Simulation summary

| compound | space group | system | theory | remark | result |
|---|---|---|---|---|---|
| BeCdTe2 | Cm, #8 | - | r2SCAN+rVV10 and r2SCAN | - | electron Fröhlich parameter αe 0.341; polaron binding energy E_pol (electron) 9.1 meV; polaron-renormalized electron effective mass 0.18 m₀; Fröhlich α (holes) 0.554; hole polaron binding energy 15 meV; polaron-renormalised hole mass 0.37 m₀ |
| Sn2B2O5 | P1, #1 | - | r2SCAN meta-GGA | - | largest longitudinal piezoelectric stress constant 0.35 C m⁻²; piezoelectric coefficient d33 maximized over crystal orientation 7.9 pC/N; maximum piezoelectric strain constant in shear 18.6 pC/N; absolute hydrostatic piezoelectric constant dh 4.3 pC/N; maximum longitudinal piezoelectric voltage coefficient 73.2 mV m/N; max. thickness-mode k² 0.9 % |
| ZnBe2S3 | Fdd2 | electrons | r2SCAN with spin–orbit coupling | - | thermopower at 900 K for a doping level of 1e+18 cm⁻³ -610 uV/K; thermopower at 900 K for a doping level of 1e+19 cm⁻³ -414 uV/K; thermopower at 900 K for a doping level of 1e+20 cm⁻³ -231 uV/K; thermopower at 900 K for a doping level of 1e+21 cm⁻³ -81 uV/K |
| Cr2CoSeS3 | Imm2, #44 | at 300 K | r2SCAN meta-GGA | - | lattice thermal conductivity 17 W/m·K; isotopically pure lattice thermal conductivity 18 W/m·K; lattice thermal conductivity at a grain size of 100 nm 6.8 W/m·K; lattice component of thermal diffusivity 8.4 mm²/s; isochoric heat capacity Cv 2.05 MJ/(m³ K); anharmonic phonon linewidth as a percentage of phonon frequency (weighted by heat capacity) 0.53 |
| Au3Sm3Sb4 | I-43d, #220 | - | r2SCAN and r2SCAN+rVV10 | - | ωLO,max 163 cm⁻¹ |
| Ni3Fe4P6O24 | P-1, #2 | - | r2SCAN+U | without LO-TO splitting | highest optical phonon frequency at Γ 1206 cm⁻¹ |
| beta-Zn2BaAs2 | I4/mmm, #139 | - | r2SCAN with spin–orbit coupling | The undoped crystal's own electrons and holes change the coefficient by 10 μV/K or more up to 10¹⁹ per cm³ at 300 K, up to 10²⁰ at 600 K and up to 10²⁰ at 900 K, and the second set's often at heavier doping and lower temperature too. Those values, of which some even have their sign reversed, hang on the overlap, and on giving electrons and holes the same relaxation time. r2SCAN can close a real gap. HSE06 gives these bands a gap of 0.27 eV | intrinsic thermopower at 300 K with a scattering rate proportional to the density of states -34 uV/K; intrinsic thermopower at 600 K with a scattering rate proportional to the density of states -61 uV/K; intrinsic thermopower at 900 K with a scattering rate proportional to the density of states -75 uV/K |
| Ti2SrBaN4 | P4mm, #99 | - | r2SCAN meta-GGA | - | band center of the strongest IR absorption 391 cm⁻¹; infrared intensity IIR of the strongest IR-active phonon 10176 km/mol; IR intensity summed over all modes 14743 km/mol; ωLO,max 836 cm⁻¹ |